Computed values

Within r2SCAN+rVV10, a shorted capacitor of tetragonal (P4mm) PbTiO3 (001) between Rh-ended RhAl(001) electrodes (17 cation planes thick, ending in PbO, CsCl-type RhAl strained to fit the film, abrupt single-domain model, at the interface that the polarization points toward) (remark: not checked against measurements; the electrode is strained by up to 7.8%) is found to have a number of contacts from film Pb to electrode Rh, normalized by interface area of 6.6 per nm², a d_min(Pb_film–Rh_electrode) of 2.63 Å and an average Pb(film)–Rh(electrode) bond length of 2.63 Å.